Computed values

Compound & Symmetry & Case & Functional & Remark & Result \\
\hline
α-cristobalite SiO₂ (101) with silanol number αOH = 4.9 nm⁻² (single silanols) & - & C atom (in a molecule with no bond to the surface; bonded to 3 H and C; one of 3 alike) of intact adsorbed (2,4-dimethylpentadienyl)(ethylcyclopentadienyl)ruthenium, adsorption density 0.61 nm⁻² & HSE06 ΔSCF on r²SCAN+rVV10 geometries & not checked against measurements & core-level C 1s binding-energy shift (relative to C bonded to 3 H and C in gaseous Ru(EtCp)(dmpd), 1.50 Å from its heavy neighbour) -0.05 eV \\
bare Pt(111) & - & one impact of a neutral 6.8 eV Xe atom, incident at 45° from the normal, on a line that passes 1.30 Å from Pt at the top and 0.93 Å from Pt at the top, slab at 0 K, depths below the host's highest atom, negative above it & r²SCAN molecular dynamics & one trajectory, not a mean & projectile depth at 1.3 fs -4.38 Å; projectile depth at 24 fs -3.87 Å; projectile depth at 44.4 fs -3.40 Å; projectile depth at 64.9 fs -2.94 Å; projectile depth at 85.6 fs -2.49 Å; projectile depth at 107.5 fs -2.06 Å \\
gas-phase oxidative addition Rh(C2H4)(acac) + HCl → RhH(C2H4)(acac)Cl & - & acac: acetylacetonate & ωB97M-V//ωB97X-D3(BJ) & this method missed its lab check on transition metals' reaction enthalpies; a species has a lower, rearranged form & reaction enthalpy ΔHr (298 K) -114.5 kJ/mol; free enthalpy of reaction ΔrG at 100 °C and 1 bar -59.6 kJ/mol; free enthalpy of reaction ΔrG at 200 °C and 1 bar -44.7 kJ/mol; free enthalpy of reaction ΔrG at 300 °C and 1 bar -30.0 kJ/mol; free enthalpy of reaction ΔrG at 400 °C and 1 bar -15.3 kJ/mol \\
MgO & Fm-3m & N migration by the vacancy mechanism, path: the lowest for long-range travel, on O's site, paired with a vacancy of O, charge +1 & HSE06 & a rival form or path lies close; not checked against measurements & activation volume for migration (positive when the barrier increases with pressure) 3.2 Å3; rate of change of the diffusion barrier with equibiaxial tensile strain in the (001) plane, lowest value over orientations -107 meV/%; maximum ∂Em/∂ε_biax over orientations, (001) plane, tensile strain positive -14 meV/%; lower limit over orientations of the slope of hopping barrier versus tensile strain, uniaxial loading along [110] -184 meV/%; (∂Em/∂ε)_max over orientations, uniaxial stress along [110], tension positive 82 meV/% \\
amorphous gallium zinc oxide (1:2 Ga:Zn) with one O replaced by N & - & at an O site with original bond lengths of 1.86 and 1.87 Å (Ga–O) and 2.00 Å (Zn–O) & HISS & a learned potential made the glass; not checked against measurements, and a related check on crystals missed; a single hole may be bound too weakly; one site in one model & effective correlation energy U 0.11 eV \\
clean (0001) facet of Ru & - & reaction RuCpEt(CO)2 → Ru(C5H5)Et(CO)* + CO* (RuCpEt(CO)2 = dicarbonyl(cyclopentadienyl)(ethyl)ruthenium) at a full inhibitor layer of bis(dimethylamino)dimethylsilane (bound by SiMe2(NMe2)2 → SiC6H17N2* + ½ H2; 1.9 per nm²), less one molecule per cell,, lateral cell area 1.57 nm², under 10 Pa of gas & transition-state theory on rev-vdW-DF2//r²SCAN+rVV10 & not checked against measurements; an unconfirmed saddle; with estimated vibrations & Arrhenius Ea of the reaction from the adsorbed state at 250 °C 0.07 eV; log k (base 10, k in s⁻¹) for the surface reaction from the adsorbed state at 250 °C 12.4; log10 of the backward rate constant (s⁻¹) at 250 °C 4.6; log10 of the reaction probability at 250 °C 0.0 \\
the reaction Mo((CH3)3CNH)(NH2)* → Mo((CH3)3CNH2)(NH)* on Mo/N-terminated β-Mo2N(001) & - & - & harmonic transition-state theory on rev-vdW-DF2 & this method missed its lab check on barriers & log10(k_−1/s⁻¹), reverse step, T = 300 °C 4.2 \\
fluorinated monoclinic HfO₂(1̄11) surface at a F coverage of 18.3 nm⁻² & - & reaction HfBr* + F* + HBr(g) → HfBr2* + HF(g) at a top Hf atom (originally bonded to already come out onto the surface, 6.3 Å from its site, and has 6 F), reconstructed surface, 1.31 nm² cell & HSE06-D3(BJ)//r²SCAN+rVV10 & not checked against measurements; the surface has many rebuilt forms, and lower ones may exist; the surface is metastable, as it has a lower form & energy of reaction for ligand uptake 0.12 eV \\
single gas-phase pair of neutral Na and Cu atoms & - & lowest-energy spin-unrestricted solution found & scalar-relativistic r²SCAN & - & ⟨S**2⟩ at r = 1.6 Å 0.00; ⟨S**2⟩ at r = 1.8 Å 0.00; ⟨S**2⟩ at r = 2 Å 0.00; ⟨S**2⟩ at r = 2.2 Å 0.00 \\
an isolated pair of neutral Y and Cs atoms & - & lowest electronic state found, head-on collision, by centre-of-mass energy & scalar-relativistic PBE0 & not checked against measurements & internuclear separation at closest approach for E = 1000 eV 0.707 Å; internuclear separation at closest approach for E = 3000 eV 0.502 Å \\
amorphous HfO₂ surface with an F coverage of 6.7 nm⁻² & - & reaction Hf(hfac)* + 3 F* → Hf vacancy + HfF3(hfac)(g) at a top Hf atom (originally bonded to 5 F and 1 O), cell area 1.19 nm² & RPBE//r²SCAN+rVV10 & not checked against measurements; a state may be metastable; one patch of a glass that a learned potential made; the surface is metastable, as it has a lower form & desorption energy of the volatile etch product 0.83 eV \\
e + W(CO)(N₂) → CO + W(N₂)+ + 2e (dissociative ionization, gas phase) & - & - & CCSD(T)//ωB97X-D3(BJ) & not checked against measurements; a ground state's spin is unsure & 0 K thermochemical threshold energy 8.21 eV \\
uncovered (110) face of molybdenum & - & C atom (in C6H6N; bonded to H and 2 C, and to Mo of the surface; C-C 1.43 to 1.46 Å, C-surface Mo 2.25 Å; one of 2 alike) of the adsorbed product of the step aniline → NHPh* + H* (aniline dissociates at a bond to H), adsorption density 0.89 nm⁻² & r²SCAN ΔSCF on r²SCAN+rVV10 geometries & not checked against measurements; the product may have lower forms & C 1s BE shift from C coordinated to H and 2 C in gaseous aniline (bonds to heavy atoms 1.39 and 1.40 Å), aligned to the vacuum level by adding the WF of the adsorbate-free surface -1.29 eV; initial-state part of the C 1s shift (relative to C bonded to H and 2 C in gaseous aniline, 1.39 and 1.40 Å from its heavy neighbours, after adding the adsorbate-free surface's work function) 1.47 eV; final-state (screening) part of the C 1s shift (relative to C bonded to H and 2 C in gaseous aniline, 1.39 and 1.40 Å from its heavy neighbours, after adding the adsorbate-free surface's work function) -2.76 eV \\
Ti(NMe2)4 adsorbed on 4H-SiC(0001), with one H on each top Si atom & - & coverage 1.02 × 10¹⁴ cm⁻², molecular state & r²SCAN+rVV10 & not checked against measurements & adsorption energy E_ads (negative = exothermic) -0.54 eV \\
reaction of adsorbed SiN(CH₃)₂ with adsorbed H to form adsorbed HN(CH₃)₂ and adsorbed Si on Ni-terminated δ-Ni₂Si(100) (unit cell with b < a < c) & - & - & harmonic transition-state theory on RPBE//rev-vdW-DF2 & - & common logarithm of the rate constant of the forward reaction in s⁻¹ per site, at 200 °C and unit coverages -6.1; common logarithm of the rate constant of the forward reaction in s⁻¹ per site, at 300 °C and unit coverages -2.8; common logarithm of the rate constant of the forward reaction in s⁻¹ per site, at 400 °C and unit coverages -0.5 \\
amorphous In-Ga-Zn oxide (In:Ga:Zn = 4:2:3) & - & O atom (bonded to 1 In and 2 Ga; 2.84 Å from the defect) at an O vacancy holding one H (charge +1; as H on metal; the missing O was bonded to 2 In and 2 Zn; nearest metals In at 2.0 Å, Zn at 2.2 Å, In at 2.3 Å, Zn at 2.6 Å and In at 3.4 Å) & r2SCAN & not checked against measurements; a learned potential made the glass; without the cell's charged background, about 0.2 eV higher per unit of positive charge; with the core hole its sign may differ & ΔEB(O 1s, initial state) with respect to the pristine-film O average 0.43 eV; initial-state ΔBE(O 1s) vs. the same atom without the defect 0.06 eV \\
vacancy of B beside a vacancy of N in free-standing monolayer h-BN & - & - & r²SCAN+rVV10 & not checked against measurements & formation energy when neutral (from α-B and N2 gas) 11.82 eV; neutral-state formation energy at the B-rich chemical potential limit 9.13 eV; neutral-state formation energy at the N-rich chemical potential limit 9.13 eV \\
corundum (Al₂O₃) & - & P_Al defect, charge -3, spin 1/2, about C1 symmetry, nucleus: P with 2 O at 1.87 to 1.94 Å, part of the defect and with the most spin & HSE06 & this charge is never the stable one & site spin magnetisation (Voronoi-cell integration) 0.577 electrons; local s-channel spin population (PAW-sphere projection) 0.010 electrons; p-orbital spin population in the atom's PAW sphere 0.371 electrons; integrated d spin density inside the atomic PAW sphere 0.018 electrons \\
cubic Y2O3 & Ia-3 & Ti on Y's site, on the 8a site with 6 O neighbours at a mean 2.28 Å & HSE06 & - & nearest-neighbor Ti-O distance (charge state +1) 2.01 Å; Ti displacement from the ideal lattice site, charge state +1 0.02 Å; nearest-neighbor Ti-O distance (charge state 0) 2.14 Å; Ti displacement from the ideal lattice site, charge state 0 0.00 Å; nearest-neighbor Ti-O distance (charge state -1) 2.28 Å; Ti displacement from the ideal lattice site, charge state -1 0.00 Å \\
H atom transfer from adsorbed NH₂ to the Al-terminated Al₃Ti(110) surface, leaving NH* & - & - & r²SCAN+rVV10//rev-vdW-DF2 & not checked against measurements & reaction energy relative to isolated adsorbed species, without coadsorbate interactions -0.12 eV \\
low-density a-InGaZnO₄ model with ρ = 5.24 g·cm⁻³ & - & O atom (bonded to 2 In and 1 Ga; to 2 In, 1 Ga and 1 Zn without the defect; 3.08 Å from the defect) at interstitial H (charge +1; as a hydroxyl; nearest metals In at 2.4 Å, In at 2.6 Å, Ga at 2.9 Å, Ga at 3.0 Å and Zn at 3.2 Å) & HSE06 on r²SCAN geometries & such values missed their lab check; a learned potential made the glass & ¹⁷O quadrupolar coupling constant C_Q 2.76 MHz \\
the reaction CHNH* → HCN* + H* on Si-terminated Mo3Si(110) & - & - & harmonic transition-state theory on RPBE//rev-vdW-DF2 & - & log10 of the forward rate constant in s⁻¹ at 200 °C 0.2; log10 of the forward rate constant in s⁻¹ at 300 °C 2.6; log10 of the forward rate constant in s⁻¹ at 400 °C 4.2; log10 of the reverse rate constant in s⁻¹ at 300 °C, per site at unit coverages 6.5 \\
CH₃C(CH₃)NC(CH₃)N* dissociation into CH₃C(CH₃)N* and CH₃CN* on the Co/Si-terminated CoSi(100) surface & - & - & optB88-vdW//rev-vdW-DF2 & not checked against measurements & reaction energy relative to isolated adsorbed species, without coadsorbate interactions -0.37 eV \\
Cu(111) with a single adatom & - & reaction CuCl2(PMe3)* + PMe3(g) → CuCl2(PMe3)2* at the added Cu atom (originally bonded to 3 Cu), cell area 1.37 nm² & r²SCAN+rVV10 & not checked against measurements; a ligand lies nearer to the terrace than to the adatom; a state may be metastable & energy of reaction for ligand uptake -0.80 eV \\